First-principles data

rhombohedral Pd2 Pt1 Te6 (space group #148); r2SCAN meta-GGA; volume 25.3 Å³/atom
monoclinic Mg1 S2 Se4 Zn5 (space group #8); DFT (PBEsol); theoretical widest gap near the Fermi level 1.527 eV; theoretical gap between filled and empty levels 1.527 eV
orthorhombic Al6 Fe5 Mn1 (space group #65); DFT (PBEsol); density of states within about 0.4 eV of the Fermi level 1.059 states/eV per atom; spin polarisation near the Fermi level -50.72 %; shear modulus (Hill average) 98.86 GPa; Young's modulus (Hill average) 251.2 GPa; largest spin moment on one atom 2.371 μB; Poisson's ratio (Hill average) 0.271
HfTiPd4Al2 (space group P-6m2), Ge substituting for Al, 1 in 8; r2SCAN meta-GGA; substitution energy 0.47 eV
triclinic Au2 Cu13 (space group #2), Au-site Cd, 1 in 4; r2SCAN meta-GGA; lattice constant a 5.768 Å; lattice constant b 5.838 Å; lattice constant c 6.376 Å; mean distance from the doped site to its 12 nearest neighbours 2.659 Å; change in volume per atom 0.412 %
In3Al2P2As3 (space group Imm2), (100) surface, 8.2 Å film; HISS; electron affinity 3.80 eV
monoclinic Pb3 Se2 Sn2 Te3(100) (space group #12), 6.4 Å film; r2SCAN meta-GGA; surface energy 0.40 J/m2
monoclinic Ca4 Hf1 O8 Pt1 (space group #10); DFT (PBEsol) (remark: doubtful); hole mass (harmonic mean over directions) 3.447 m_e
SrIrIn4 (space group Pmma), Zn substituting for In (next to 2 Ir), 1 in 16; optB88-vdW (remark: doubtful: it includes the strain energy of another functional's geometry); substitution energy -0.25 eV
rhombohedral Cr3 Ga1 Se8 Zn2 (space group #166), neutral Se vacancy (next to 2 Cr, 1 Ga and 1 Zn), 28-atom cell; TM (remark: not the ground state; doubtful: the moment doesn't fit the electron count, so bands are partly filled on this k-mesh); net spin moment of the cell 19.12 μB; largest spin moment on one atom 3.365 μB
tetragonal Ir1 O2 (space group #136), O-site S, 1 in 16; DFT (PBEsol); substitution energy 2.12 eV
trigonal B2 Nb1 (space group #164), Nb-site W, 1 in 18; r2SCAN+SOC; density of states within about 0.4 eV of the Fermi level 0.341 states/eV per atom
orthorhombic B4 N1 P3 (space group #44); r2SCAN+rVV10; density 2.136 g/cm³; mean distance to the nearest neighbour 1.638 Å; lattice constant a 6.087 Å; lattice constant b 7.333 Å; lattice constant c 5.232 Å; mean distance from N to its 3 nearest neighbours 1.479 Å
rhombohedral Ga1 Pd1 Ru2 Sc4(11-20) (space group #166), 6.8 Å film; DFT (PBEsol); density of states within about 0.2 eV of the Fermi level 0.701 states/eV per atom
triclinic Fe1 Pt2 Sn4 (space group #2), Fe-site Ni, 1 in 4; DFT (PBEsol); density of states within about 0.4 eV of the Fermi level 0.460 states/eV per atom; spin polarisation near the Fermi level -10.08 %; net spin moment of the cell 2.11 μB; largest spin moment on one atom 2.285 μB
cubic Cl1 Tl1 (space group #225); HSE06 hybrid DFT; theoretical band gap 3.33 eV; vs measured: Cl1 Tl1 (Pm-3m): band gap 3.22 eV (indirect)
orthorhombic Ag2 S1 Te1 (space group #36), neutral Ag vacancy (next to 2 S), 32-atom cell; r2SCAN meta-GGA; density of states within about 0.4 eV of the Fermi level 0.136 states/eV per atom
hexagonal La1 Ru1 Zn1(10-10) (space group #189), 6.0 Å film; DFT (PBEsol); work function 2.93 eV
monoclinic As2 Cs2 In2 O1(010) (space group #12), 10.8 Å film; DFT-LDA; ionization energy 4.04 eV
orthorhombic Ca2 Ir2 Ni1(100) (space group #71), 10.8 Å film; WC; theoretical band gap 0.00 eV
Y2CuAl3 (space group P63/mmc); SevenNet-l3i5 (machine-learned potential); energy of formation -0.49 eV/atom
orthorhombic Al1 Hf2 Nb1 (space group #63), neutral Nb-on-Hf antisite defect, 32-atom cell; r2SCAN meta-GGA; mean outward shift of the defect site's first shell of neighbours -0.030 Å; largest shift of a host atom 0.074 Å
Ga2Al4N3As3 (space group P3m1); HSE06 hybrid DFT; density of states within about 0.4 eV of the Fermi level 0.047 states/eV per atom
Se6 V1 Zr2, neutral Zr-on-vanadium antisite defect in a sheet, 36-atom cell; r2SCAN+D3(BJ)-ATM; work function 5.84 eV
tetragonal Al2 Ga8 Ir1 Rh1 (space group #97); SCAN; density of states within about 0.4 eV of the Fermi level 0.341 states/eV per atom
monoclinic As1 Cs1 F4(100) (space group #5), 11.4 Å film; r2SCAN-L; ionization energy 6.75 eV
rhombohedral Bi1 La1 Sb1 Y1 (space group #160), Sb-site As, 1 in 7; MACE-MPA-0 (machine-learned potential); substitution energy -0.49 eV
face-centered cubic Au(0001), 9.8 Å film; r2SCAN meta-GGA; surface energy 0.87 J/m2; vs measured: Au (Fm-3m): mean surface energy 1.41 J/m² (near melting point)
monoclinic Br6 Ca1 Sn2 (space group #12), 2D sheet, 1 layer; r2SCAN-L; ionization energy 6.64 eV
trigonal Na2 O2 Sr1(11-20) (space group #164), 5.6 Å film; HISS+SOC; theoretical smallest direct gap 3.258 eV
orthorhombic-I HfO2 (space group #61); HISS+SOC; theoretical smallest direct gap 7.010 eV; vs measured: HfO2 (phase not stated): smallest direct gap 5.9 eV
Ta2MnSe4 (space group P-1), Fe substituting for Mn, 1 in 4; vdW-DF-cx; density of states within about 0.4 eV of the Fermi level 0.458 states/eV per atom; spin polarisation near the Fermi level 18.56 %; net spin moment of the cell 0.914 μB; largest spin moment on one atom 3.999 μB